Computed values

- Si–Si bond cleavage in the SiGe cluster model Si(GeH3)2(OH)-SiH3 by HF2⁻ in aqueous solution, microsolvated by 3 extra waters, 1 mol/L etchant, associative route: ωB97M-V/SMD//B3LYP-D4 (remark: this method missed its lab check) ΔG(separated reactants → reactant complex) at 25 °C 18.9 kJ/mol, Gibbs free energy of the first transition state (Si-F bond formation and 2 H transfers) relative to the separated reactants at 25 °C 52.7 kJ/mol, relative free energy ΔG of the adduct IM1 at 25 °C (separated reactants taken as zero) 34.7 kJ/mol, G_rel of the second TS (Si–Si bond rupture, 25 °C, zero at the isolated reactants) 74.6 kJ/mol, Gibbs energy of the 2nd intermediate with respect to the infinitely separated reactants at 25 °C (bond ruptured, new group attached to the centre) 67.4 kJ/mol, Gibbs free energy of the product complex relative to the separated reactants at 25 °C -98.6 kJ/mol
- reaction Ti(Cp)* + H* → Ti* + CpH* on Si-terminated C54-TiSi2(111): r²SCAN+rVV10//rev-vdW-DF2 (remark: this method puts whole depositions too far uphill) reaction energy with each species adsorbed separately 2.15 eV
- gaseous IrCp(CO)(CNMe)⁻, doublet, anion of: carbonyl(cyclopentadienyl)(methyl isocyanide)iridium: ωB97X-D3(BJ) (remark: the ion is at best metastable) vibrational zero-point energy 3.766 eV
- P at the Σ5 (210)[001] symmetric tilt grain boundary in fcc Rh, solute coverage 1.24 atoms/nm²: RPBE (remark: the same calculation in r2SCAN missed its lab check) E_seg at the most stable site (reference: most stable site in bulk Rh, negative = bound) -1.84 eV
- ZnEt2 adsorbed on amorphous InGaZnO4 with 6.9 OH per nm², molecularly adsorbed at 0.43 per nm²: RPBE-D3//r²SCAN+rVV10 (remark: not checked against measurements; one small patch, and a learned potential made the glass; the surface is metastable, as it has a lower form) electronic adsorption energy ΔE_ads, exothermic negative -1.01 eV
- gaseous GaMe2(OEt)⁻, doublet, anion of: ethoxodimethylgallium: ωB97X-D3(BJ) (remark: the ion is at best metastable) highest Hirshfeld spin density on any one methyl ligand 0.11, Hirshfeld spin population on the ethoxy ligand 0.08
- orthorhombic Rh2 Si1 (Pnma), (011) surface plane, outer planes as cut: Si2/Si2/Rh2/Rh2 at depths of 0.0/1.0/1.1/2.1 Å, axes: 5.5 × 3.9 × 7.4 Å: r²SCAN+rVV10//rev-vdW-DF2 (remark: not checked against measurements) specific surface energy (at mid-range chemical potentials) 2.66 J/m^2
- gas-phase reaction CH2NCCH → CH2N + CHC: PBE0-D3(BJ) (remark: not checked against measurements) reaction enthalpy at 298 K 459.9 kJ/mol, entropy of reaction at 298 K and 1 bar 161 J/(mol K)
- wurtzite-structure Al0.67Sc0.33N with 16.7% of its cation sites occupied by Ga, (0001) film, -3% biaxial strain, one Al24Sc16Ga8N48 SQS, lowest-barrier unconstrained switching path found, 48 f.u.: r²SCAN+rVV10 average volume per cation in the transition-state structure 23.28 Å3, ratio of lattice constants c/a at the transition state 1.685, calculated band gap (at the transition state) 3.56 eV
- monoclinic ZrO2 (P21/c), Tc on Zr's site, in its lowest form at each charge: HSE06 (remark: the supercell may bias an open shell's anisotropy; not checked against measurements) lowest principal elastic dipole moment at charge 0 (positive sign: defect expands the lattice) -9.5 eV, intermediate principal elastic dipole component, charge 0 (sign convention: positive = expansive) -2.2 eV, P1 in the 0 charge state (elastic dipole principal values ordered P1 ≥ P2 ≥ P3, positive for dilatation of the crystal) 2.3 eV
- wurtzite-structure AlN with 33.3% of its cation sites occupied by Lu, (0001) layer under equibiaxial strain of +2%, one Al32Lu16N48 special quasi-random cell, domain-wall-free polarity inversion through the h-BN-like layered structure: LDA (remark: the same calculation in r2SCAN+rVV10 missed its lab check; real films switch at far lower fields) theoretical intrinsic coercivity from the steepest slope of the polarization-reversal path, forward 17.6 MV/cm, Ec,int from the path's maximum slope, backward direction 17.6 MV/cm
- the reaction CH2C(O)CHC* → CHC(O)CHC* + H* on Mo(110): RPBE//rev-vdW-DF2 ETS − EIS, with the adsorbed reactant as initial state 0.89 eV
- a-InGaZnO (In:Ga:Zn = 1:1:2), O atom (bonded to 1 In, 1 Ga and 2 Zn; 3.22 Å from the defect) at an O vacancy holding two H (charge +2; as one H on metal and a hydroxyl; the missing O was bonded to 2 In and 2 Zn; nearest metals Zn at 1.8 Å, In at 2.1 Å, In at 2.4 Å, Zn at 3.0 Å and Ga at 3.4 Å): LAK on r²SCAN geometries (remark: such values missed their lab check; a learned potential made the glass) oxygen-17 quadrupolar coupling C_Q 2.79 MHz
- N on O's site in amorphous In2O3, Fermi level at the conduction band minimum, against ½N2 and ½O2: DD-PBE0 (remark: a learned potential made the glass; not checked against measurements, and a related check on crystals missed; a single hole may be bound too weakly) standard deviation of the defect formation energy across sites (q = 0) 0.28 eV
- gaseous PtO(OH)2⁺, cation of: dihydroxooxoplatinum: ωB97M-V//ωB97X-D3(BJ) ground state multiplicity M 2
- gaseous Mn(CO)5, name: pentacarbonylmanganese: ωB97M-V//ωB97X-D3(BJ) (remark: not checked against measurements; the double hybrid and the other functionals disagree) vertical electron affinity 1.76 eV, adiabatic electron affinity Eea 2.24 eV, E(neutral) − E(anion) at the anion's equilibrium geometry 2.92 eV